First-principles data

Compound; Space group; Theory; Formation energy [eV per atom]; measured
pyrite-type lead(IV) oxide; -; DFT-r2SCAN; -0.92; PbO2 (tetragonal, P42/mnm): formation enthalpy -277 kJ/mol
ordered Cs₀.₅Rb₁.₅MgI₄; Pm, monoclinic; r2SCAN+rVV10; -1.51; -